the reaction CH3CHC(O)CHCHCHCH* → CH3CHC(O)CHCHCHC* + H* on Rh(111)
functional: rev-vdW-DF2
carbon-hydrogen distance in the activated complex (bond being broken): 1.59 Å
modulus of the imaginary harmonic frequency of the transition structure on a rigid slab: 783 cm^-1
net Bader charge of the adsorbate at the transition state: -0.69 e
ZPE correction to the forward barrier: -0.13 eV

reaction Ru(chd)(CO)3* → Ru(cyclo[CH2CHCHCHCHCH])(CO)3* + H* on Al-terminated RuAl(100), chd: 1,3-cyclohexadiene
functional: rev-vdW-DF2
remark: the barrier may be too low, as DFT didn't follow the whole path
carbon-hydrogen distance in the activated complex (bond being broken): 1.65 Å
modulus of the imaginary harmonic frequency of the transition structure on a rigid slab: 836 cm^-1
net Bader charge of the adsorbate at the transition state: -1.74 e
ZPE correction to the forward barrier: -0.19 eV

splitting of adsorbed CH4 into adsorbed CH3 and one hydrogen adatom on the silicon-terminated (210) face of TiSi (axis lengths b < c < a)
functional: rev-vdW-DF2
carbon-hydrogen distance in the activated complex (bond being broken): 1.69 Å
modulus of the imaginary harmonic frequency of the transition structure on a rigid slab: 951 cm^-1
net Bader charge of the adsorbate at the transition state: -0.57 e
ZPE correction to the forward barrier: -0.17 eV

decomposition C2H6* → C2H5* + H* over MnP-structured RhSi (011), Si termination, axes b < a < c
functional: rev-vdW-DF2
carbon-hydrogen distance in the activated complex (bond being broken): 1.44 Å
modulus of the imaginary harmonic frequency of the transition structure on a rigid slab: 1220 cm^-1
net Bader charge of the adsorbate at the transition state: -0.30 e
ZPE correction to the forward barrier: -0.14 eV

reaction cyclo[C(CH2CH3)CH2CHCHCHCH]* → PhEt* + H* on Ru(10-15), PhEt: ethylbenzene
functional: rev-vdW-DF2
carbon-hydrogen distance in the activated complex (bond being broken): 1.25 Å
modulus of the imaginary harmonic frequency of the transition structure on a rigid slab: 121 cm^-1
net Bader charge of the adsorbate at the transition state: -0.25 e
ZPE correction to the forward barrier: -0.11 eV

surface decomposition of CH3CH* to CH3C* + H* on the Si termination of tetragonal-phase WSi2(112)
functional: rev-vdW-DF2
carbon-hydrogen distance in the activated complex (bond being broken): 1.62 Å
modulus of the imaginary harmonic frequency of the transition structure on a rigid slab: 794 cm^-1
net Bader charge of the adsorbate at the transition state: -1.57 e
ZPE correction to the forward barrier: -0.14 eV

CH3CHC* dissociation to CH2CHC* + H* on the NiSi(111) surface exposing both Ni and Si
functional: rev-vdW-DF2
carbon-hydrogen distance in the activated complex (bond being broken): 1.52 Å
modulus of the imaginary harmonic frequency of the transition structure on a rigid slab: 891 cm^-1
net Bader charge of the adsorbate at the transition state: -1.59 e
ZPE correction to the forward barrier: -0.17 eV

reaction MeCpH* → (MeCp)* + H* on Ir(111), MeCpH: 1-methylcyclopentadiene
functional: rev-vdW-DF2
carbon-hydrogen distance in the activated complex (bond being broken): 1.46 Å
modulus of the imaginary harmonic frequency of the transition structure on a rigid slab: 714 cm^-1
net Bader charge of the adsorbate at the transition state: 0.00 e
ZPE correction to the forward barrier: -0.12 eV

elementary step CpH* → (Cp)* + H* on the Al termination of Al3Ta(110)
functional: rev-vdW-DF2
carbon-hydrogen distance in the activated complex (bond being broken): 1.41 Å
modulus of the imaginary harmonic frequency of the transition structure on a rigid slab: 1035 cm^-1
net Bader charge of the adsorbate at the transition state: -0.56 e
ZPE correction to the forward barrier: -0.17 eV

elementary step CHCHCHCHCCC* + * → CCHCHCHCCC* + H* on Mo(110)
functional: rev-vdW-DF2
carbon-hydrogen distance in the activated complex (bond being broken): 1.55 Å
modulus of the imaginary harmonic frequency of the transition structure on a rigid slab: 1019 cm^-1
net Bader charge of the adsorbate at the transition state: -2.67 e
ZPE correction to the forward barrier: -0.12 eV

reaction Me-amd* → CH3NC(CH3)NCH2* + H* on Ru/Si-terminated CsCl-type RuSi(110), Me-amd: N,N'-dimethylacetamidinate
functional: rev-vdW-DF2
carbon-hydrogen distance in the activated complex (bond being broken): 1.58 Å
modulus of the imaginary harmonic frequency of the transition structure on a rigid slab: 844 cm^-1
net Bader charge of the adsorbate at the transition state: -0.80 e
ZPE correction to the forward barrier: -0.16 eV

formation of CH2CC* and H* from CH3CC* on the Mo/N-terminated β-Mo2N(001) slab
functional: rev-vdW-DF2
carbon-hydrogen distance in the activated complex (bond being broken): 1.61 Å
modulus of the imaginary harmonic frequency of the transition structure on a rigid slab: 827 cm^-1
net Bader charge of the adsorbate at the transition state: -1.35 e
ZPE correction to the forward barrier: -0.11 eV

reaction Me-amd* → CH3NC(CH3)NCH2* + H* on Al/Ni-terminated NiAl(110), Me-amd: N,N'-dimethylacetamidinate
functional: rev-vdW-DF2
carbon-hydrogen distance in the activated complex (bond being broken): 1.57 Å
modulus of the imaginary harmonic frequency of the transition structure on a rigid slab: 890 cm^-1
net Bader charge of the adsorbate at the transition state: -1.11 e
ZPE correction to the forward barrier: -0.16 eV

elementary step CH3CC* + * → CH2CC* + H* on Ni(111)
functional: rev-vdW-DF2
carbon-hydrogen distance in the activated complex (bond being broken): 1.58 Å
modulus of the imaginary harmonic frequency of the transition structure on a rigid slab: 988 cm^-1
net Bader charge of the adsorbate at the transition state: -0.67 e
ZPE correction to the forward barrier: -0.16 eV

CH3C(CH3)NCCHN* dissociation to CH3C(CH2)NCCHN* + H* on the CoAl(110) surface exposing both Al and Co
functional: rev-vdW-DF2
carbon-hydrogen distance in the activated complex (bond being broken): 1.52 Å
modulus of the imaginary harmonic frequency of the transition structure on a rigid slab: 965 cm^-1
net Bader charge of the adsorbate at the transition state: -2.16 e
ZPE correction to the forward barrier: -0.18 eV

elementary step CH2C(CH)O* + * → CH2C(C)O* + H* on Pt(111)
functional: rev-vdW-DF2
carbon-hydrogen distance in the activated complex (bond being broken): 1.48 Å
modulus of the imaginary harmonic frequency of the transition structure on a rigid slab: 686 cm^-1
net Bader charge of the adsorbate at the transition state: -0.20 e
ZPE correction to the forward barrier: -0.15 eV